Task: estimate the DFT (PBEsol) result for CsKBr2 (space group R-3m).
Answer: bulk modulus 14 GPa

Task: estimate the DFT (PBEsol) result for RaCd₂P₂ (space group P-3m1).
Answer: bulk modulus 56 GPa

Q: What does DFT (PBEsol) give for In₂SeMoO₈ (space group Cmmm)?
A: The bulk modulus is 157 GPa.

Task: estimate the HSE06 hybrid DFT result for TiRu₄Al₃ (space group I4/mmm).
Answer: bulk modulus 230 GPa

Q: What does HSE06 hybrid DFT give for BaCaGeBi (space group Pmmm)?
A: The bulk modulus is 35 GPa.

Task: estimate the SevenNet-0 (machine-learned potential) result for ScZrP₂ (space group P4/mmm).
Answer: bulk modulus 122 GPa

Task: estimate the r2SCAN meta-GGA result for Sc₂AsSe (space group P4/mmm).
Answer: bulk modulus 91 GPa

Q: What does DFT (PBEsol) give for YMn₂SnSi (space group Cmcm)?
A: The bulk modulus is 113 GPa.

Task: estimate the PET-OMat-S (machine-learned potential) result for SrAuZn (space group Imma).
Answer: bulk modulus 47 GPa

Q: What does DFT (PBEsol) give for Ca₃La₃As₂PS₃ (space group Cm)?
A: The bulk modulus is 62 GPa.

Q: What does PET-OMAD-S (machine-learned potential) give for Tl₂GeCl₅Br (space group I4mm)?
A: The bulk modulus is 18 GPa.

Task: estimate the MACE-MPA-0 (machine-learned potential) result for LiSc2NbO6 (space group R3).
Answer: bulk modulus 92 GPa

Q: What does DFT (PBEsol) give for Zn3Sn (space group R-3m)?
A: The bulk modulus is 65 GPa.

Q: What does r2SCAN meta-GGA give for Ca₃STe₂ (space group P-3m1)?
A: The bulk modulus is 46 GPa.

Q: What does DFT (PBEsol) give for CdAl₄P₄Se (space group R3m)?
A: The bulk modulus is 79 GPa.

Task: estimate the MACE-MPA-0 (machine-learned potential) result for MgRuSn2O6 (space group C2/m).
Answer: bulk modulus 108 GPa

Q: What does DFT (PBEsol) give for RbGaF₄ (space group P4/mmm)?
A: The bulk modulus is 60 GPa.

Task: estimate the DFT-LDA result for CsZnCdBO₃Cl₂ (space group R3).
Answer: bulk modulus 34 GPa

Q: What does HSE06 hybrid DFT give for MoW₂N₃ (space group R32)?
A: The bulk modulus is 414 GPa.

Q: What does PET-OMAD-S (machine-learned potential) give for calcite-type CdCO₃ (at p = 4.5 GPa)?
A: The bulk modulus is 121 GPa.
When CdCO3 (R-3c) at ambient pressure is measured, the bulk modulus is 97 GPa.

Task: estimate the DFT (PBEsol) result for Zn5S4Te (space group Imm2).
Answer: bulk modulus 71 GPa

Task: estimate the DFT (PBEsol) result for Sc₂CuSi₂ (space group P4/mbm).
Answer: bulk modulus 113 GPa

Q: What does SevenNet-l3i5 (machine-learned potential) give for Sr₂Ir₃Ge (space group R-3m)?
A: The bulk modulus is 118 GPa.

Q: What does DFT (PBEsol) give for CaRh₃GaGe (space group P-6m2)?
A: The bulk modulus is 148 GPa.